First-principles data

diamond cubic Si, Zn-Sb pair (Zn_Si–Sb_Si), charge 0, spin 1/2, about Cs symmetry, nucleus: Si with 1 Zn at 2.32 Å and 3 Si at 2.33 to 2.34 Å, 4.01 Å from the atom with the most spin
functional: r²SCAN on HSE06 geometries
remark: probably depends on the cell's size
net spin on the atom (in its Voronoi cell): 0.005 electrons